{"compound": "non-crystalline In–Ga–Zn oxide with [In]:[Ga]:[Zn] = 3:2:1", "system": "O atom (bonded to 1 In, 2 Ga and 1 Zn; 2.78 Å from the defect) at interstitial H (charge -1; as H on metal; nearest metals Ga at 1.7 Å, Ga at 1.9 Å, Ga at 2.8 Å, Ga at 2.9 Å and In at 3.3 Å)", "method": "HSE06 on r2SCAN geometries", "remark": "such values missed their lab check; a learned potential made the glass; usually not the lowest form at this charge", "quadrupole coupling C_Q of ¹⁷O [MHz]": 2.88}
{"compound": "a-GaZnO (Ga:Zn = 5:1)", "system": "O atom (neighbours Ga at 1.83 Å (which has 5 O), Ga at 1.90 Å (4 O), Zn at 1.99 Å (4 O); 1.79 Å from the defect) at an O vacancy with one H 3.9 Å away (charge -1; as H on metal; the missing O was bonded to 2 Ga and 2 Zn; the metals nearest to the vacant site are Ga at 1.4 Å, Ga at 1.7 Å, Ga at 2.1 Å, Ga at 3.0 Å and Ga at 3.6 Å)", "method": "LAK on r2SCAN geometries", "remark": "such values missed their lab check; a learned potential made the glass; metals trap two of the electrons", "quadrupole coupling C_Q of ¹⁷O [MHz]": 4.45, "field-gradient asymmetry η": 0.37}
{"compound": "a-InZnO (In:Zn = 5:1)", "system": "O atom (bonded to 3 In and 1 Zn at 1.98 to 2.39 Å), non-defective cell, melt-quench realization 3", "method": "HSE06 on r2SCAN geometries", "remark": "such values missed their lab check; a learned potential made the glass", "quadrupole coupling C_Q of ¹⁷O [MHz]": 1.85}
{"compound": "non-crystalline In–Ga–Zn oxide with [In]:[Ga]:[Zn] = 2:1:3", "system": "O atom (bonded to 1 In and 3 Zn; 1.91 Å from the defect) at interstitial H (charge +1; as a hydroxyl; nearest metals Zn at 2.4 Å, Zn at 2.4 Å, In at 2.5 Å, In at 2.6 Å and In at 2.7 Å)", "method": "HSE06 on r2SCAN geometries", "remark": "such values missed their lab check; a learned potential made the glass", "quadrupole coupling C_Q of ¹⁷O [MHz]": -3.72}
{"compound": "a-GaZnO (Ga:Zn = 2:1)", "system": "O atom (bonded to 1 Ga and 2 Zn at 1.80 to 1.96 Å), non-defective cell, melt-quench realization 5", "method": "DFT (r2SCAN)", "remark": "such values missed their lab check; a learned potential made the glass", "quadrupole coupling C_Q of ¹⁷O [MHz]": 4.86, "field-gradient asymmetry η": 0.22}
{"compound": "amorphous In2O3", "system": "O atom (bonded to 4 In; 3.65 Å from the defect) at interstitial H (charge -1; as H on metal; nearest metals In at 1.8 Å, In at 2.0 Å, In at 3.1 Å, In at 3.2 Å and In at 3.2 Å)", "method": "DFT (r2SCAN)", "remark": "such values missed their lab check; a learned potential made the glass; usually not the lowest form at this charge", "quadrupole coupling C_Q of ¹⁷O [MHz]": 2.49, "field-gradient asymmetry η": 0.36}
{"compound": "non-crystalline In–Ga–Zn oxide with [In]:[Ga]:[Zn] = 3:1:1", "system": "O atom (bonded to 2 In and 1 Zn; 2.79 Å from the defect) at an O vacancy (charge +2; the missing O was bonded to 3 In and 1 Zn; nearest metals In at 2.5 Å, In at 2.6 Å, Zn at 2.7 Å, In at 2.9 Å and In at 3.4 Å)", "method": "HSE06 on r2SCAN geometries", "remark": "such values missed their lab check; a learned potential made the glass", "quadrupole coupling C_Q of ¹⁷O [MHz]": 3.04}
{"compound": "non-crystalline In–Ga–Zn oxide with [In]:[Ga]:[Zn] = 5:1:6", "system": "O atom (bonded to 4 Zn; 3.09 Å from the defect) at interstitial H (charge +1; as a hydroxyl; nearest metals Zn at 2.4 Å, Ga at 2.6 Å, Zn at 2.6 Å, Zn at 2.7 Å and In at 2.8 Å)", "method": "DFT (r2SCAN)", "remark": "such values missed their lab check; a learned potential made the glass", "quadrupole coupling C_Q of ¹⁷O [MHz]": 0.80, "field-gradient asymmetry η": 0.75}
{"compound": "a-InGaO (In:Ga = 1:5)", "system": "O atom (bonded to 1 In and 2 Ga; 2.34 Å from the defect) at interstitial H (charge +1; as a hydroxyl; nearest metals Ga at 2.4 Å, Ga at 2.5 Å, Ga at 2.6 Å, Ga at 3.0 Å and Ga at 3.4 Å)", "method": "HSE06 on r2SCAN geometries", "remark": "such values missed their lab check; a learned potential made the glass", "quadrupole coupling C_Q of ¹⁷O [MHz]": 6.33}
{"compound": "non-crystalline In–Ga–Zn oxide with [In]:[Ga]:[Zn] = 1:2:1", "system": "O atom (bonded to 3 In and 1 Ga at 1.97 to 2.27 Å), non-defective cell, melt-quench realization 8", "method": "HSE06 on r2SCAN geometries", "remark": "such values missed their lab check; a learned potential made the glass", "quadrupole coupling C_Q of ¹⁷O [MHz]": -2.35}
{"compound": "amorphous Ga2O3", "system": "O atom (neighbours Ga at 1.87 Å (which has 4 O), Ga at 1.91 Å (3 O), Ga at 1.95 Å (5 O); 3.55 Å from the defect) at an O vacancy (charge 0; the missing O was bonded to 4 Ga; nearest metals Ga at 2.0 Å, Ga at 2.1 Å, Ga at 2.3 Å, Ga at 2.3 Å and Ga at 3.1 Å)", "method": "LAK on r2SCAN geometries", "remark": "such values missed their lab check; a learned potential made the glass", "quadrupole coupling C_Q of ¹⁷O [MHz]": 5.11, "field-gradient asymmetry η": 0.59}
{"compound": "a-InZnO (In:Zn = 1:2)", "system": "O atom (bonded to 2 In and 2 Zn; 3.36 Å from the defect) at interstitial H (charge +1; as a hydroxyl; nearest metals Zn at 2.5 Å, Zn at 2.5 Å, Zn at 2.7 Å, Zn at 2.7 Å and In at 2.8 Å)", "method": "LAK on r2SCAN geometries", "remark": "such values missed their lab check; a learned potential made the glass", "quadrupole coupling C_Q of ¹⁷O [MHz]": 3.37}